Calculated properties

compound	case	functional	shortest non-bonded adsorbate H to surface Ru distance [Å]
trifluoroacetylacetone (enol) adsorbed on Ru(0001), with a full layer of H in fcc hollows	coverage 0.99 per nm², intact	r²SCAN+rVV10	3.21